Relaxed structures from a DFT study of an adatom of F on free-standing monolayer MoS2 (2H) under 4% biaxial tension

They can include metastable forms and reference structures, such as a clean host or a free molecule. Learned potentials proposed many of the starting structures, and made any amorphous part.

A slab (FMo36S72, charge +2, net moment 1 μB), relaxed in r2SCAN+rVV10:
109
Lattice="19.7951 0 0 -9.8976 17.1431 0 0 0 19" pbc="T T F"
S 0.019 1.929 7.296
S 3.309 1.91 7.307
S 6.602 1.907 7.304
S 9.894 1.907 7.305
S 13.186 1.91 7.309
S 16.476 1.928 7.298
S -1.65 4.761 7.308
S 1.656 4.771 7.302
S 4.953 4.763 7.304
S 8.248 4.762 7.306
S 11.542 4.763 7.305
S 14.838 4.77 7.304
S -3.301 7.618 7.306
S 0.001 7.618 7.306
S 3.301 7.618 7.306
S 6.599 7.615 7.306
S 9.896 7.614 7.306
S 13.194 7.618 7.306
S -4.951 10.475 7.306
S -1.65 10.476 7.307
S 1.651 10.475 7.307
S 4.944 10.465 7.306
S 8.247 10.464 7.311
S 11.55 10.465 7.305
S -6.6 13.333 7.309
S -3.299 13.334 7.306
S 0 13.334 7.307
S 3.299 13.333 7.311
S 6.586 13.304 7.3
S 9.908 13.304 7.299
S -8.218 16.194 7.296
S -4.938 16.192 7.303
S -1.65 16.192 7.305
S 1.638 16.191 7.305
S 4.917 16.194 7.299
S 8.247 16.19 7.376
Mo 0.08 0.046 8.821
Mo 3.318 0 8.823
Mo 6.602 0.003 8.822
Mo 9.892 0.003 8.823
Mo 13.176 -0.001 8.826
Mo 16.416 0.046 8.824
Mo 1.659 2.873 8.822
Mo 4.957 2.861 8.822
Mo 8.247 2.858 8.822
Mo 11.538 2.861 8.824
Mo 14.836 2.873 8.825
Mo 18.145 2.854 8.822
Mo 0.004 5.715 8.822
Mo 3.304 5.716 8.822
Mo 6.599 5.713 8.823
Mo 9.896 5.713 8.823
Mo 13.191 5.716 8.823
Mo 16.491 5.715 8.822
Mo -1.65 8.569 8.822
Mo 1.65 8.57 8.823
Mo 4.949 8.565 8.824
Mo 8.247 8.561 8.825
Mo 11.546 8.565 8.824
Mo 14.844 8.57 8.823
Mo -3.301 11.429 8.822
Mo 0.001 11.429 8.823
Mo 3.3 11.424 8.825
Mo 6.588 11.411 8.827
Mo 9.907 11.411 8.826
Mo 13.195 11.424 8.824
Mo 8.248 14.193 8.825
Mo -4.946 14.288 8.822
Mo -1.65 14.287 8.823
Mo 1.646 14.288 8.824
Mo 4.95 14.286 8.825
Mo 11.545 14.287 8.823
S 8.249 16.192 10.11
S 0.02 1.931 10.346
S 3.312 1.912 10.338
S 6.602 1.907 10.34
S 9.892 1.907 10.341
S 13.183 1.912 10.341
S 16.476 1.932 10.347
S -1.65 4.76 10.336
S 1.656 4.772 10.341
S 4.953 4.763 10.34
S 8.247 4.761 10.34
S 11.542 4.763 10.341
S 14.839 4.773 10.343
S -3.3 7.618 10.339
S 0 7.618 10.339
S 3.3 7.617 10.34
S 6.598 7.613 10.342
S 9.897 7.613 10.342
S 13.195 7.617 10.34
S -4.95 10.475 10.339
S -1.65 10.475 10.337
S 1.649 10.475 10.34
S 4.942 10.463 10.345
S 8.248 10.46 10.342
S 11.553 10.464 10.344
S -6.599 13.334 10.337
S -3.3 13.333 10.339
S -0.001 13.333 10.34
S 3.299 13.333 10.339
S 6.585 13.302 10.349
S 9.911 13.302 10.348
S -8.215 16.195 10.346
S -4.936 16.191 10.341
S -1.651 16.192 10.339
S 1.635 16.191 10.344
S 4.915 16.195 10.348
F 8.253 16.195 11.704

A slab (FMo36S72, charge +1), relaxed in r2SCAN+rVV10:
109
Lattice="19.7951 0 0 -9.8976 17.1431 0 0 0 19" pbc="T T F"
S 0.019 1.929 7.297
S 3.31 1.911 7.306
S 6.602 1.907 7.3
S 9.893 1.907 7.299
S 13.186 1.911 7.304
S 16.477 1.93 7.295
S -1.649 4.763 7.305
S 1.657 4.771 7.3
S 4.953 4.763 7.3
S 8.248 4.761 7.299
S 11.543 4.764 7.299
S 14.84 4.772 7.3
S -3.3 7.619 7.3
S 0.001 7.619 7.3
S 3.3 7.618 7.3
S 6.599 7.613 7.299
S 9.897 7.614 7.299
S 13.196 7.618 7.3
S -4.948 10.475 7.3
S -1.65 10.476 7.301
S 1.649 10.475 7.299
S 4.943 10.464 7.298
S 8.248 10.463 7.304
S 11.553 10.465 7.299
S -6.597 13.332 7.305
S -3.298 13.333 7.3
S -0.001 13.333 7.299
S 3.297 13.332 7.303
S 6.586 13.304 7.294
S 9.91 13.304 7.295
S -8.217 16.194 7.296
S -4.937 16.191 7.3
S -1.65 16.191 7.3
S 1.637 16.191 7.299
S 4.918 16.194 7.294
S 8.248 16.19 7.366
Mo 0.077 0.044 8.822
Mo 3.32 -0.001 8.823
Mo 6.604 0.003 8.82
Mo 9.892 0.003 8.819
Mo 13.176 -0.001 8.821
Mo 16.418 0.044 8.82
Mo -1.65 2.857 8.821
Mo 1.659 2.875 8.823
Mo 4.958 2.862 8.821
Mo 8.248 2.858 8.819
Mo 11.538 2.862 8.82
Mo 14.837 2.875 8.821
Mo 0.004 5.717 8.821
Mo 3.305 5.717 8.82
Mo 6.6 5.713 8.819
Mo 9.896 5.713 8.819
Mo 13.192 5.717 8.819
Mo 16.492 5.717 8.82
Mo -4.949 8.571 8.819
Mo -1.649 8.571 8.819
Mo 1.65 8.571 8.819
Mo 4.949 8.565 8.819
Mo 8.248 8.561 8.819
Mo 11.547 8.565 8.819
Mo -3.3 11.429 8.819
Mo 0.001 11.429 8.818
Mo 3.298 11.423 8.819
Mo 6.588 11.411 8.82
Mo 9.908 11.411 8.821
Mo 13.198 11.423 8.82
Mo 8.248 14.195 8.82
Mo -8.248 14.285 8.821
Mo -4.944 14.287 8.821
Mo -1.65 14.286 8.819
Mo 1.645 14.287 8.819
Mo 4.949 14.285 8.819
S 8.246 16.189 10.105
S 0.02 1.933 10.346
S 3.314 1.913 10.34
S 6.604 1.907 10.34
S 9.893 1.907 10.339
S 13.182 1.913 10.338
S 16.475 1.933 10.345
S -1.65 4.764 10.337
S 1.657 4.775 10.342
S 4.954 4.765 10.34
S 8.248 4.762 10.338
S 11.542 4.764 10.339
S 14.839 4.775 10.341
S -3.299 7.62 10.339
S 0.001 7.621 10.339
S 3.3 7.619 10.338
S 6.599 7.613 10.339
S 9.897 7.613 10.339
S 13.196 7.618 10.339
S -4.947 10.475 10.339
S -1.649 10.476 10.337
S 1.649 10.475 10.338
S 4.941 10.463 10.34
S 8.248 10.459 10.337
S 11.555 10.463 10.341
S -6.596 13.332 10.337
S -3.297 13.332 10.339
S -0.001 13.333 10.338
S 3.297 13.332 10.335
S 6.583 13.301 10.343
S 9.912 13.301 10.344
S -8.213 16.193 10.346
S -4.933 16.19 10.342
S -1.649 16.191 10.339
S 1.634 16.19 10.34
S 4.913 16.193 10.344
F 8.24 16.186 11.706

A slab (FMo36S72, net moment 1 μB), relaxed in r2SCAN+rVV10:
109
Lattice="19.7951 0 0 -9.8976 17.1431 0 0 0 19" pbc="T T F"
S 0.001 1.904 7.196
S 3.297 1.906 7.185
S 6.597 1.906 7.18
S 9.896 1.905 7.178
S 13.195 1.906 7.179
S 16.496 1.913 7.181
S -1.647 4.761 7.188
S 1.65 4.761 7.189
S 4.948 4.763 7.184
S 8.246 4.763 7.18
S 11.546 4.764 7.178
S 14.847 4.767 7.179
S -3.296 7.619 7.182
S 0.003 7.618 7.186
S 3.3 7.619 7.187
S 6.597 7.62 7.185
S 9.896 7.62 7.18
S 13.198 7.62 7.179
S -4.945 10.475 7.179
S -1.646 10.475 7.182
S 1.652 10.475 7.186
S 4.95 10.477 7.19
S 8.246 10.478 7.186
S 11.551 10.474 7.179
S -6.596 13.332 7.181
S -3.296 13.331 7.179
S 0.002 13.331 7.182
S 3.301 13.332 7.189
S 6.599 13.333 7.197
S 9.9 13.332 7.185
S -8.245 16.189 7.185
S -4.945 16.188 7.178
S -1.649 16.189 7.178
S 1.646 16.188 7.179
S 4.941 16.187 7.181
S 8.252 16.188 7.203
Mo 6.601 -0.001 8.696
Mo 9.895 0 8.696
Mo 13.188 0 8.697
Mo 16.478 0.01 8.689
Mo -1.65 2.859 8.71
Mo 1.65 2.858 8.709
Mo 4.95 2.857 8.7
Mo 8.247 2.857 8.697
Mo 11.545 2.859 8.696
Mo 14.842 2.865 8.697
Mo -3.3 5.716 8.701
Mo 0.001 5.715 8.705
Mo 3.3 5.714 8.705
Mo 6.599 5.714 8.701
Mo 9.897 5.715 8.697
Mo 13.196 5.716 8.697
Mo -4.947 8.571 8.698
Mo -1.648 8.571 8.702
Mo 1.651 8.571 8.705
Mo 4.95 8.571 8.705
Mo 8.248 8.571 8.701
Mo 11.549 8.57 8.697
Mo -6.595 11.426 8.698
Mo -3.297 11.428 8.698
Mo 0.001 11.428 8.702
Mo 3.299 11.427 8.706
Mo 6.598 11.428 8.71
Mo 9.904 11.423 8.699
Mo -8.242 14.283 8.701
Mo -4.945 14.284 8.697
Mo -1.649 14.285 8.698
Mo 1.648 14.285 8.701
Mo 4.947 14.285 8.711
Mo 8.259 14.274 8.719
Mo -9.882 17.139 8.719
Mo -6.59 17.14 8.698
S 0.001 1.912 10.231
S 3.305 1.902 10.22
S 6.6 1.904 10.216
S 9.897 1.905 10.214
S 13.192 1.907 10.213
S 16.487 1.916 10.219
S -1.651 4.767 10.223
S 1.651 4.764 10.225
S 4.951 4.761 10.22
S 8.249 4.761 10.216
S 11.546 4.762 10.214
S 14.843 4.767 10.217
S -3.3 7.62 10.218
S 0 7.62 10.222
S 3.3 7.618 10.223
S 6.601 7.618 10.221
S 9.9 7.618 10.216
S 13.197 7.619 10.215
S -4.946 10.475 10.216
S -1.649 10.476 10.219
S 1.648 10.476 10.223
S 4.948 10.474 10.225
S 8.253 10.473 10.221
S 11.553 10.471 10.216
S -6.592 13.33 10.217
S -3.297 13.332 10.216
S -0.001 13.333 10.218
S 3.294 13.333 10.224
S 6.592 13.329 10.232
S 9.912 13.314 10.221
S -8.224 16.188 10.221
S -4.941 16.188 10.216
S -1.649 16.19 10.215
S 1.643 16.192 10.217
S 4.934 16.193 10.219
S 8.291 16.166 10.207
F 8.941 15.787 11.822

A slab (FMo36S72, net moment 1 μB), relaxed in r2SCAN+rVV10:
109
Lattice="19.7951 0 0 -9.8976 17.1431 0 0 0 19" pbc="T T F"
S 0.022 1.94 7.307
S 3.311 1.915 7.315
S 6.604 1.906 7.31
S 9.895 1.908 7.309
S 13.185 1.911 7.315
S 16.477 1.933 7.302
S -1.65 4.768 7.315
S 1.658 4.778 7.308
S 4.954 4.765 7.311
S 8.248 4.762 7.31
S 11.543 4.763 7.309
S 14.841 4.775 7.309
S -3.299 7.621 7.309
S 0.001 7.622 7.31
S 3.298 7.62 7.309
S 6.599 7.613 7.312
S 9.899 7.613 7.311
S 13.197 7.618 7.311
S -4.945 10.474 7.311
S -1.649 10.475 7.309
S 1.648 10.474 7.31
S 4.939 10.46 7.309
S 8.245 10.46 7.317
S 11.554 10.462 7.314
S -6.591 13.328 7.315
S -3.295 13.33 7.31
S -0.002 13.332 7.308
S 3.294 13.331 7.315
S 6.579 13.296 7.307
S 9.916 13.301 7.31
S -8.21 16.19 7.309
S -4.933 16.191 7.312
S -1.648 16.19 7.309
S 1.635 16.188 7.308
S 4.914 16.193 7.302
S 8.251 16.189 7.392
Mo 3.324 0.004 8.83
Mo 6.607 0.002 8.827
Mo 9.894 0.002 8.826
Mo 0.092 0.058 8.828
Mo 16.404 0.053 8.826
Mo -1.653 2.862 8.828
Mo 1.664 2.886 8.829
Mo 4.96 2.862 8.828
Mo 8.249 2.858 8.827
Mo 11.538 2.862 8.827
Mo 14.837 2.878 8.828
Mo -3.303 5.722 8.827
Mo 0.006 5.721 8.828
Mo 3.304 5.721 8.828
Mo 6.601 5.713 8.828
Mo 9.897 5.712 8.828
Mo 13.193 5.716 8.828
Mo -4.947 8.57 8.828
Mo -1.65 8.572 8.827
Mo 1.649 8.571 8.827
Mo 4.945 8.564 8.829
Mo 8.249 8.559 8.83
Mo 11.549 8.562 8.829
Mo -6.591 11.422 8.829
Mo -3.296 11.426 8.827
Mo -0.001 11.428 8.826
Mo 3.296 11.42 8.828
Mo 6.58 11.402 8.83
Mo 9.906 11.405 8.832
Mo 8.243 14.178 8.829
Mo -8.236 14.278 8.83
Mo -4.94 14.283 8.828
Mo -1.648 14.285 8.826
Mo 1.641 14.285 8.827
Mo 4.943 14.286 8.828
Mo 3.275 17.14 8.828
S 8.251 16.19 10.088
S 0.024 1.943 10.348
S 3.314 1.917 10.344
S 6.605 1.906 10.345
S 9.894 1.907 10.345
S 13.182 1.912 10.341
S -1.651 4.769 10.341
S 1.658 4.78 10.348
S 4.954 4.765 10.345
S 8.248 4.761 10.345
S 11.543 4.763 10.345
S 14.841 4.776 10.346
S -3.298 7.622 10.345
S 0 7.622 10.345
S 3.297 7.62 10.346
S 6.598 7.612 10.346
S 9.899 7.612 10.347
S 13.198 7.617 10.345
S -4.943 10.473 10.345
S -1.649 10.476 10.344
S 1.646 10.474 10.345
S 4.936 10.459 10.35
S 8.244 10.457 10.345
S 11.557 10.46 10.346
S -6.589 13.328 10.344
S -3.294 13.33 10.344
S -0.002 13.331 10.344
S 3.293 13.331 10.341
S 6.577 13.294 10.349
S 9.917 13.299 10.349
S -8.208 16.191 10.348
S -4.93 16.19 10.345
S -1.648 16.19 10.344
S 1.633 16.188 10.346
S 16.475 1.935 10.351
S 4.912 16.194 10.351
F 8.243 16.194 11.698

A slab (FMo36S72, net moment 1 μB), relaxed in r2SCAN+rVV10:
109
Lattice="19.7951 0 0 -9.8976 17.1431 0 0 0 19" pbc="T T F"
S 0.009 1.899 7.198
S 3.305 1.902 7.187
S 6.605 1.901 7.181
S 9.903 1.901 7.179
S 13.203 1.902 7.18
S 16.503 1.909 7.181
S -1.639 4.756 7.189
S 1.658 4.756 7.19
S 4.956 4.758 7.185
S 8.254 4.759 7.181
S 11.554 4.759 7.179
S 14.854 4.763 7.18
S -3.289 7.615 7.183
S 0.01 7.614 7.186
S 3.308 7.614 7.188
S 6.605 7.615 7.185
S 9.904 7.616 7.181
S 13.206 7.616 7.18
S -4.938 10.471 7.181
S -1.639 10.47 7.183
S 1.66 10.471 7.186
S 4.958 10.472 7.19
S 8.254 10.473 7.187
S 11.559 10.47 7.18
S -6.588 13.328 7.183
S -3.289 13.327 7.181
S 0.009 13.327 7.183
S 3.309 13.328 7.189
S 6.608 13.329 7.198
S 9.908 13.328 7.187
S -8.238 16.185 7.187
S -4.937 16.184 7.181
S -1.642 16.185 7.18
S 1.653 16.184 7.18
S 4.949 16.182 7.181
S 8.26 16.184 7.206
Mo 16.485 0.006 8.69
Mo -1.642 2.855 8.711
Mo 1.658 2.854 8.711
Mo 4.958 2.853 8.702
Mo 8.255 2.853 8.698
Mo 11.552 2.854 8.696
Mo 14.85 2.861 8.697
Mo -3.292 5.712 8.702
Mo 0.009 5.711 8.706
Mo 3.308 5.71 8.706
Mo 6.606 5.71 8.702
Mo 9.905 5.71 8.698
Mo 13.204 5.712 8.697
Mo -4.939 8.567 8.699
Mo -1.64 8.567 8.702
Mo 1.658 8.567 8.705
Mo 4.957 8.566 8.706
Mo 8.256 8.566 8.702
Mo 11.557 8.566 8.698
Mo -6.587 11.422 8.7
Mo -3.289 11.423 8.7
Mo 0.009 11.423 8.702
Mo 3.307 11.423 8.706
Mo 6.606 11.424 8.711
Mo 9.912 11.418 8.701
Mo -8.235 14.278 8.703
Mo -4.937 14.28 8.7
Mo -1.641 14.28 8.699
Mo 1.656 14.281 8.702
Mo 4.955 14.281 8.711
Mo 8.267 14.269 8.722
Mo -9.874 17.135 8.722
Mo -6.582 17.136 8.701
Mo -3.289 17.138 8.698
Mo 0.006 17.138 8.697
Mo 3.298 17.138 8.697
S 0.009 1.909 10.233
S 3.313 1.898 10.222
S 6.608 1.899 10.217
S 9.905 1.901 10.215
S 13.2 1.903 10.214
S 16.494 1.912 10.22
S -1.643 4.762 10.224
S 1.659 4.76 10.226
S 4.959 4.757 10.221
S 8.257 4.757 10.217
S 11.554 4.758 10.215
S 14.85 4.762 10.218
S -3.292 7.616 10.219
S 0.008 7.616 10.223
S 3.308 7.614 10.224
S 6.608 7.613 10.221
S 9.907 7.613 10.217
S 13.205 7.615 10.216
S -4.938 10.471 10.218
S -1.641 10.472 10.22
S 1.656 10.471 10.223
S 4.955 10.469 10.226
S 8.261 10.468 10.222
S 11.561 10.467 10.218
S -6.585 13.326 10.22
S -3.289 13.328 10.218
S 0.007 13.329 10.219
S 3.302 13.328 10.224
S 6.6 13.325 10.233
S 9.92 13.309 10.224
S -8.216 16.184 10.223
S -4.933 16.184 10.218
S -1.641 16.186 10.216
S 1.652 16.187 10.218
S 4.942 16.189 10.22
S 8.299 16.161 10.21
F 8.964 15.781 11.821

A slab (FMo36S72, charge +1), relaxed in HSE06:
109
Lattice="19.6581 0 0 -9.829 17.0244 0 0 0 19" pbc="T T F"
S 0.02 1.915 7.305
S 3.287 1.898 7.312
S 6.556 1.894 7.305
S 9.825 1.894 7.304
S 13.095 1.898 7.311
S 16.362 1.915 7.305
S -1.638 4.729 7.312
S 1.645 4.74 7.305
S 4.919 4.731 7.305
S 8.191 4.729 7.305
S 11.463 4.731 7.304
S 14.737 4.74 7.305
S -3.277 7.567 7.305
S 0 7.567 7.305
S 3.276 7.566 7.305
S 6.553 7.561 7.304
S 9.829 7.561 7.304
S 13.105 7.566 7.305
S -4.914 10.403 7.305
S -1.638 10.403 7.306
S 1.638 10.403 7.305
S 4.908 10.392 7.305
S 8.191 10.391 7.311
S 11.473 10.392 7.305
S -6.553 13.241 7.311
S -3.276 13.241 7.305
S -0.001 13.241 7.305
S 3.276 13.241 7.311
S 6.542 13.212 7.304
S 9.84 13.212 7.305
S -8.16 16.084 7.305
S -4.902 16.079 7.305
S -1.638 16.079 7.305
S 1.625 16.079 7.305
S 4.884 16.084 7.304
S 8.191 16.078 7.388
Mo 0.079 0.045 8.826
Mo 6.558 0.002 8.817
Mo 9.824 0.002 8.816
Mo 16.302 0.046 8.826
Mo -1.638 2.836 8.821
Mo 4.923 2.842 8.818
Mo 8.191 2.838 8.816
Mo 11.458 2.842 8.817
Mo 1.648 2.857 8.821
Mo 14.734 2.857 8.82
Mo 0.004 5.678 8.818
Mo 3.281 5.678 8.817
Mo 6.554 5.674 8.816
Mo 9.828 5.674 8.816
Mo 13.101 5.678 8.816
Mo 16.377 5.678 8.818
Mo -4.914 8.512 8.816
Mo -1.638 8.511 8.816
Mo 1.638 8.512 8.816
Mo 4.914 8.506 8.816
Mo 8.191 8.502 8.817
Mo 11.468 8.506 8.816
Mo -3.277 11.35 8.816
Mo 0.001 11.35 8.816
Mo 3.275 11.344 8.817
Mo 6.54 11.331 8.82
Mo 9.842 11.331 8.82
Mo 13.107 11.344 8.817
Mo 8.191 14.096 8.826
Mo -8.192 14.187 8.821
Mo -4.909 14.188 8.818
Mo -1.638 14.187 8.816
Mo 1.633 14.189 8.817
Mo 4.915 14.187 8.82
Mo -6.531 17.022 8.821
Mo 3.254 17.023 8.82
S 8.19 16.079 10.113
S 0.023 1.925 10.338
S 3.292 1.9 10.328
S 6.558 1.894 10.328
S 9.824 1.894 10.328
S 13.089 1.9 10.328
S 16.358 1.926 10.338
S -1.638 4.732 10.326
S 1.646 4.744 10.331
S 4.92 4.732 10.328
S 8.191 4.729 10.327
S 11.462 4.732 10.328
S 14.735 4.744 10.331
S -3.277 7.568 10.328
S 0 7.568 10.328
S 3.277 7.566 10.327
S 6.553 7.56 10.328
S 9.829 7.56 10.328
S 13.105 7.566 10.327
S -4.913 10.402 10.328
S -1.638 10.404 10.326
S 1.636 10.402 10.328
S 4.905 10.389 10.331
S 8.191 10.386 10.327
S 11.476 10.389 10.331
S -6.55 13.239 10.326
S -3.274 13.24 10.328
S -0.002 13.24 10.328
S 3.273 13.239 10.326
S 6.535 13.203 10.337
S 9.847 13.203 10.337
S -8.15 16.082 10.338
S -4.897 16.077 10.331
S -1.638 16.079 10.327
S 1.621 16.078 10.331
S 4.873 16.082 10.337
F 8.189 16.079 11.696

A slab (FMo36S72, net moment 1 μB), relaxed in HSE06:
109
Lattice="19.6581 0 0 -9.829 17.0244 0 0 0 19" pbc="T T F"
S 0.001 1.887 7.23
S 3.273 1.893 7.214
S 6.55 1.893 7.205
S 9.825 1.892 7.201
S 13.102 1.894 7.201
S 16.382 1.908 7.202
S -1.635 4.728 7.214
S 1.638 4.727 7.217
S 4.913 4.73 7.21
S 8.188 4.731 7.205
S 11.465 4.732 7.201
S 14.743 4.737 7.202
S -3.273 7.567 7.206
S 0.003 7.565 7.211
S 3.277 7.566 7.213
S 6.551 7.568 7.21
S 9.827 7.568 7.205
S 13.107 7.568 7.202
S -4.911 10.403 7.204
S -1.635 10.402 7.207
S 1.641 10.402 7.211
S 4.917 10.405 7.217
S 8.188 10.406 7.214
S 11.471 10.402 7.205
S -6.551 13.24 7.208
S -3.274 13.239 7.204
S 0.001 13.238 7.206
S 3.279 13.239 7.214
S 6.557 13.242 7.23
S 9.83 13.241 7.218
S -8.19 16.078 7.218
S -4.911 16.076 7.205
S -1.639 16.077 7.202
S 1.631 16.075 7.202
S 4.9 16.07 7.202
S 8.197 16.075 7.248
Mo 6.555 -0.001 8.713
Mo 9.826 0 8.711
Mo 13.094 0 8.71
Mo 16.352 0.017 8.695
Mo -1.639 2.842 8.73
Mo 1.638 2.839 8.731
Mo 4.915 2.838 8.719
Mo 8.19 2.838 8.713
Mo 11.464 2.84 8.709
Mo 14.738 2.848 8.71
Mo -3.277 5.678 8.717
Mo 0.001 5.677 8.724
Mo 3.277 5.675 8.723
Mo 6.553 5.675 8.718
Mo 9.828 5.676 8.713
Mo 13.104 5.678 8.711
Mo -4.913 8.512 8.714
Mo -1.637 8.512 8.718
Mo 1.639 8.512 8.722
Mo 4.915 8.511 8.723
Mo 8.191 8.511 8.719
Mo 11.469 8.511 8.713
Mo -6.548 11.347 8.715
Mo -3.274 11.348 8.715
Mo 0.001 11.349 8.718
Mo 3.275 11.348 8.724
Mo 6.552 11.349 8.731
Mo 9.837 11.342 8.719
Mo -8.183 14.183 8.723
Mo -4.91 14.185 8.715
Mo -1.637 14.186 8.714
Mo 1.635 14.187 8.717
Mo 4.911 14.185 8.731
Mo -6.542 17.022 8.719
Mo 8.204 14.172 8.753
Mo -9.809 17.02 8.753
S 0 1.906 10.247
S 3.284 1.889 10.233
S 6.556 1.891 10.224
S 9.828 1.892 10.221
S 13.1 1.895 10.218
S 16.368 1.904 10.225
S -1.641 4.737 10.233
S 1.64 4.733 10.236
S 4.918 4.728 10.23
S 8.192 4.728 10.224
S 11.466 4.729 10.221
S 14.738 4.734 10.223
S -3.277 7.568 10.226
S -0.001 7.569 10.232
S 3.277 7.566 10.233
S 6.555 7.564 10.23
S 9.831 7.564 10.225
S 13.106 7.566 10.223
S -4.911 10.402 10.225
S -1.638 10.404 10.227
S 1.636 10.403 10.232
S 4.912 10.4 10.236
S 8.197 10.398 10.233
S 11.475 10.396 10.226
S -6.543 13.236 10.228
S -3.273 13.239 10.225
S -0.002 13.241 10.226
S 3.268 13.24 10.233
S 6.54 13.235 10.247
S 9.851 13.214 10.237
S 8.241 16.05 10.249
S -8.156 16.074 10.237
S -4.904 16.075 10.226
S -1.637 16.078 10.223
S 1.631 16.081 10.223
S 4.897 16.084 10.225
F 8.905 15.666 11.799

A slab (FMo36S72, net moment 1 μB), relaxed in HSE06:
109
Lattice="19.6581 0 0 -9.829 17.0244 0 0 0 19" pbc="T T F"
S 0.025 1.937 7.321
S 3.288 1.907 7.329
S 6.559 1.894 7.322
S 9.826 1.895 7.322
S 13.094 1.898 7.331
S 16.36 1.921 7.319
S -1.641 4.737 7.329
S 4.919 4.734 7.323
S 8.191 4.729 7.322
S 11.463 4.73 7.322
S 14.738 4.744 7.322
S 1.646 4.753 7.319
S -3.277 7.57 7.321
S -0.002 7.572 7.322
S 3.271 7.569 7.32
S 6.55 7.56 7.323
S 9.83 7.56 7.322
S 13.106 7.565 7.322
S -4.909 10.401 7.323
S -1.638 10.404 7.322
S 1.633 10.403 7.322
S 4.897 10.385 7.319
S 8.183 10.386 7.329
S 11.474 10.389 7.326
S -6.543 13.236 7.328
S -3.272 13.238 7.323
S -0.004 13.24 7.321
S 3.268 13.239 7.329
S 6.526 13.197 7.321
S 9.847 13.206 7.327
S -8.151 16.081 7.327
S -4.898 16.08 7.326
S -1.637 16.079 7.322
S 1.622 16.076 7.322
S 4.878 16.083 7.319
S 8.196 16.076 7.43
Mo 3.304 0.009 8.836
Mo 6.563 0.003 8.832
Mo 9.825 0.002 8.832
Mo 0.101 0.076 8.84
Mo 16.284 0.056 8.838
Mo -1.643 2.846 8.835
Mo 4.926 2.845 8.832
Mo 8.192 2.839 8.831
Mo 11.458 2.843 8.833
Mo 1.654 2.879 8.834
Mo 14.735 2.862 8.835
Mo -3.282 5.686 8.833
Mo 0.005 5.686 8.833
Mo 3.279 5.686 8.831
Mo 6.554 5.674 8.831
Mo 9.828 5.673 8.831
Mo 13.101 5.678 8.832
Mo -4.913 8.512 8.832
Mo -1.639 8.515 8.832
Mo 1.635 8.514 8.831
Mo 4.906 8.504 8.831
Mo 8.19 8.499 8.832
Mo 11.47 8.502 8.832
Mo -6.543 11.343 8.833
Mo -3.272 11.347 8.832
Mo -0.003 11.35 8.832
Mo 3.269 11.34 8.833
Mo 6.525 11.315 8.834
Mo 9.835 11.321 8.836
Mo 8.176 14.062 8.84
Mo -8.173 14.177 8.836
Mo -4.903 14.182 8.833
Mo -1.637 14.186 8.832
Mo 1.626 14.186 8.833
Mo 4.905 14.187 8.835
Mo 3.25 17.02 8.835
S 8.199 16.074 10.091
S 0.028 1.946 10.349
S 3.291 1.91 10.34
S 6.559 1.894 10.341
S 9.825 1.895 10.342
S 13.09 1.9 10.339
S -1.641 4.74 10.338
S 4.919 4.735 10.34
S 8.191 4.729 10.34
S 11.463 4.731 10.342
S 14.737 4.748 10.345
S 1.647 4.757 10.347
S -3.276 7.571 10.343
S -0.002 7.573 10.342
S 3.271 7.569 10.343
S 6.55 7.559 10.34
S 9.83 7.559 10.341
S 13.106 7.565 10.342
S -4.908 10.401 10.342
S -1.638 10.404 10.341
S 1.632 10.402 10.342
S 4.895 10.382 10.347
S 8.182 10.382 10.34
S 11.477 10.386 10.341
S -6.54 13.234 10.341
S -3.27 13.237 10.342
S -0.004 13.239 10.343
S 3.266 13.238 10.338
S 6.52 13.19 10.349
S 9.852 13.199 10.346
S -8.143 16.08 10.346
S -4.894 16.079 10.341
S -1.637 16.079 10.342
S 1.619 16.075 10.345
S 16.358 1.928 10.352
S 4.871 16.081 10.352
F 8.188 16.08 11.681
